Computed values

When MnNbSbO6 [P-421m] is calculated with r2SCAN+U, the maximum local magnetic moment is 4.19 Bohr magnetons, the magnetic polarization J is 0.00 T and the min(E_non-FM) − EFM is -3 meV per magnetic atom.